DFT results

formula & symmetry & system & functional & remark & result \\
\hline
intermetallic NbW$_2$ & Cmmm, No. 65 & - & r2SCAN+SOC & - & calculated band gap E$_g$ 0.0 eV \\
sodium lithium beryllium phosphide (NaLiBe$_2$P$_2$) & P$\bar{3}$m1, No. 164 & Ga$_\text{Be}$ defect, 1 in 8 & GGA-PBEsol & - & substitutional energy 1.1 eV \\
scandium indium aluminum nitride (ScIn$_2$AlN$_4$) & P2/m, No. 10 & Sc$_\text{In}^{0}$ defect (site 1 of 2), 32-atom cell, from the pure elements & GGA-PBEsol & - & formation enthalpy -4.5 eV \\
hafnium zirconium vanadium nitride (Hf$_5$ZrVN$_7$) & R3m, No. 160 & O$_\text{N}$ defect (site 6 of 7), 14.3% O & r2SCAN+D3(BJ)-ATM & not the ground state; doubtful & average DOS within approximately ±0.4 eV of the Fermi level 0.415 states/eV per atom \\
lithium tantalum oxide (Li$_7$TaO$_6$) & R3, No. 146 & Cu$_\text{Li}$ defect (site 1 of 3), 1 in 28 & HSE & - & calculated largest eigenvalue gap in the neighborhood of the Fermi level 4.014 eV; calculated HOMO-LUMO gap 4.014 eV \\
intermetallic SrCd$_6$Zn$_4$ & P$\bar{6}$m2, No. 187 & - & optB86b-vdW & - & mean atomic volume 21 Å³/atom \\
yttrium sulfide (Y$_5$S$_6$) & C2/m, No. 12 & H$_\text{i}^{0}$ defect, 33-atom cell, S-rich & GGA-PBEsol & - & formation enthalpy 0.3 eV \\
half-Heusler NiMnSb & F$\bar{4}$3m, No. 216 & (1 1 0)-oriented surface, 8.2 Å film & LDA & - & surface energy 1.7 J m⁻² \\
LaCoBN & P4/nmm, No. 129 & (1 0 0)-oriented surface, 9.2 Å film & HSEsol+SOC & - & work function 2.9 eV \\
lead aluminum oxide (PbAl$_2$O$_4$) & Ama2, No. 40 & - & GGA-PBEsol & - & bulk modulus K 71 GPa \\
intermetallic ZrTiSn & - & (001)-cut slab, about 8 Å thick (on the ordered crystal's own axes), with Ga for the outermost Sn & GGA-PBEsol & - & work function 3.6 eV \\
tetragonal SiS$_2$ & I$\bar{4}$2d, No. 122 & Fe$_\text{Si}$ defect, 25% Fe & WC & - & net μ$_{spin}$ per cell 3.994 μB; largest atomic spin magnetic moment 3.067 μB \\
intermetallic LaPd$_5$Ag$_2$ & C2/m, No. 12 & - & r²SCAN & - & average DOS within approximately ±0.4 eV of the Fermi level 0.268 states/eV per atom \\
intermetallic NbV$_2$Ga$_2$ & P4/mbm, No. 127 & Nb$_\text{V}^{0}$ defect, 30-atom cell & GGA-PBEsol & - & average DOS within approximately ±0.4 eV of the Fermi level 0.584 states/eV per atom \\
HfZrSe$_2$Te$_2$ & P3m1, No. 156 & In$_\text{Zr}$ defect (site 1 of 2), 1 in 6 & r2SCAN+D3(BJ) & - & substitutional energy 3.2 eV \\
cesium bismuth nitride (CsBiN) & C2/m, No. 12 & P$_\text{N}$ defect, 1 in 8 & r²SCAN & - & average DOS within approximately ±0.4 eV of the Fermi level 0.513 states/eV per atom \\
lutetium zirconium oxide (Lu$_2$Zr$_2$O$_7$) & C2/m, No. 12 & (0 1 0)-oriented surface, 9.2 Å film & HISS & - & calculated smallest direct gap 5.805 eV \\
WSSe & Pnma, No. 62 & - & r2SCAN+D3(BJ) & - & hole eff. mass (directional harmonic avg.) 0.755 m_0 \\
hP12-WB2 & P63/mmc & Co substituting for W, 1 in 16 & r2SCAN+rVV10 & - & average DOS within approximately ±0.4 eV of the Fermi level 0.278 states/eV per atom \\
InGa$_5$As$_4$Sb$_2$ & Pmm2, No. 25 & Zn$_\text{Ga}$ defect (site 3 of 5), 1 in 10 & r2SCAN+SOC & doubtful: it includes the strain energy of another functional's geometry & substitutional energy 0.4 eV \\
magnesium rhodium aluminum germanide (Mg$_2$RhAl$_4$Ge$_2$) & C2/m, No. 12 & Rh$_\text{Ge}^{0}$ defect, 36-atom cell, from the pure elements & LDA & doubtful: it includes the strain energy of another functional's geometry & formation enthalpy -1.4 eV \\
intermetallic Ti$_5$In$_4$Al & P4/mmm, No. 123 & (1 0 1)-oriented surface, 8.7 Å film & HSE12s & doubtful: it includes the strain energy of another functional's geometry & surface energy 1.8 J m⁻² \\
Cs$_2$SnCl$_2$At$_2$ & I4/mmm, No. 139 & (1 0 0)-oriented surface, 8.3 Å film & HSE & - & average nearest-neighbor distance 3.160 Å; extent of the slab's atomic coordinates along the surface normal 5.677 Å; smallest interatomic separation 2.709 Å \\
intermetallic CaNiGa$_2$ & Cmcm, No. 63 & - & optPBE-vdW & - & calculated band gap E$_g$ 0.0 eV \\